## Fe2GeS4 in I-42m
r2SCAN meta-GGA results
mean atomic volume: 20.8 Å^3/atom